DFT (PBEsol) run on CHf5N4 [I4/m] finished: cell parameter a = 7.145 Å, c lattice constant = 4.506 Å
DFT (PBE) run on B2 AlRh [Pm-3m] (remark: doubtful) finished: electronic DOS in a window of about ±0.4 eV centered on the Fermi energy = 0.302 states/eV per atom